Crystal & Space group & System & Theory & Remark & Energy of substitution [eV] \\
\hline
YRuSi & P4/nmm & Pd substituting for Ru, 1 in 8 & optB86b-vdW & doubtful: it includes the strain energy of another functional's geometry & -0.40 \\
CuPSe$_{3}$Tl & P2$_{1}$/c, No. 14 & substitutional indium on the thallium site (In$_{\mathrm{Tl}}$), substituted fraction x = 1/8 & MACE-MPA-0 (machine-learned potential) & - & 0.33 \\
L10 FePt & P4/mmm & Cu substituting for Fe, 1 in 16 & MACE-MPA-0 (machine-learned potential) & - & 0.19 \\
Mg$_{7}$Sb & Fm$\bar{3}$m, No. 225 & substitutional manganese on the magnesium site (Mn$_{\mathrm{Mg}}$) (next to 12 Mg), substituted fraction x = 1/28 & PET-OMat-S (machine-learned potential) & - & 0.49 \\
AtBaH$_{2}$ & Cm, No. 8 & substitutional tellurium on the astatine site (Te$_{\mathrm{At}}$) (22-fold site), substituted fraction x = 1/8 & hybrid DFT (HSE06) & doubtful: it includes the strain energy of another functional's geometry & 2.59 \\
BaCu3O4 & Cmmm & Rb substituting for Ba, 1 in 4 & MACE-MPA-0+D3(BJ) (machine-learned potential) & - & 2.89 \\
In5Ga3P5Sb3 & P1 & Cd substituting for Ga (site 2 of 3), 1 in 6 & DFT (r2SCAN) & doubtful & 0.98 \\
Ta$_{2}$TiW$_{5}$ & I4/mmm, No. 139 & substitutional scandium on the titanium site (Sc$_{\mathrm{Ti}}$), substituted fraction x = 1/4 & MACE-MPA-0 (machine-learned potential) & - & 1.30 \\
Rh$_{3}$ScY$_{2}$ & P4/mmm, No. 123 & substitutional magnesium on the scandium site (Mg$_{\mathrm{Sc}}$), substituted fraction x = 1/4 & BEEF-vdW & - & 0.77 \\
GeNi$_{5}$Si & P4/mmm, No. 123 & substitutional tin on the germanium site (Sn$_{\mathrm{Ge}}$), substituted fraction x = 1/4 & r2SCAN+SOC & doubtful: it includes the strain energy of another functional's geometry & 0.48 \\
InSbSe$_{5}$Sn$_{2}$ & P2$_{1}$, No. 4 & substitutional aluminum on the tin site (Al$_{\mathrm{Sn}}$) (2-fold site), substituted fraction x = 1/8 & hybrid DFT (HSE06) & doubtful: it includes the strain energy of another functional's geometry & 0.00 \\
orthorhombic GeMgN$_{2}$ & - & substitutional phosphorus on the nitrogen site (P$_{\mathrm{N}}$) (site 2 of 2), substituted fraction x = 1/16 & optB88-vdW & doubtful: it includes the strain energy of another functional's geometry & 2.06 \\
AuCaCuLa & F$\bar{4}$3m, No. 216 & substitutional yttrium on the calcium site (Y$_{\mathrm{Ca}}$), substituted fraction x = 1/8 & vdW-DF3-opt1 & doubtful: it includes the strain energy of another functional's geometry & -0.01 \\
Ir$_{2}$MoRh & Cmcm, No. 63 & substitutional manganese on the rhodium site (Mn$_{\mathrm{Rh}}$), substituted fraction x = 1/8 & DFT (r2SCAN) & - & 0.40 \\
purple gold (Al$_{2}$Au) & - & substitutional zinc on the aluminum site (Zn$_{\mathrm{Al}}$), substituted fraction x = 1/16 & hybrid DFT (HSE06) & doubtful: it includes the strain energy of another functional's geometry & 0.55 \\
elpasolite CuF$_{6}$NaRb$_{2}$ & - & substitutional silver on the copper site (Ag$_{\mathrm{Cu}}$), substituted fraction x = 1/4 & PET-OMat-S (machine-learned potential) & - & 1.80 \\
CCoLa$_{2}$Pd & P4/mmm, No. 123 & substitutional zinc on the palladium site (Zn$_{\mathrm{Pd}}$), substituted fraction x = 1/6 & DFT (r2SCAN) & - & 0.89 \\
SbS2 & - & Bi substituting for S (next to 1 Sb) in a sheet, 1 in 20 & DFT (PBEsol) & - & 1.61 \\
CdF$_{6}$Fr$_{2}$K & I4/m, No. 87 & substitutional bromine on the fluorine site (Br$_{\mathrm{F}}$) (site 1 of 2), substituted fraction x = 1/18 & hybrid DFT (HSE06) & doubtful: it includes the strain energy of another functional's geometry & 1.92 \\
LuScO3 & P63/mmc & Y substituting for Sc, 1 in 6 & PET-OMAD-S (machine-learned potential) & - & 0.44 \\
Ba$_{5}$Ga$_{5}$Sn & P$\bar{6}$m2, No. 187 & substitutional mercury on the gallium site (Hg$_{\mathrm{Ga}}$) (3-fold site), substituted fraction x = 1/20 & DFT (r2SCAN) & - & 0.06 \\
Hf$_{3}$N$_{6}$NbTa$_{2}$ & P3m1, No. 156 & substitutional oxygen on the nitrogen site (O$_{\mathrm{N}}$) (site 4 of 6), substituted fraction x = 1/24 & DFT (PBEsol) & - & -0.82 \\
CoTa$_{2}$ & I4/mcm, No. 140 & substitutional bismuth on the tantalum site (Bi$_{\mathrm{Ta}}$), substituted fraction x = 1/16 & WC & doubtful: it includes the strain energy of another functional's geometry & 1.95 \\
ilmenite-type GeO$_{3}$Zn & - & substitutional cobalt on the germanium site (Co$_{\mathrm{Ge}}$), substituted fraction x = 1/8 & DFT (r2SCAN) & - & 3.38 \\